Simulation summary

## CuGdPb (P63/mmc, #194)
DFT-PBE results
V/N: 23.5 Å³ per atom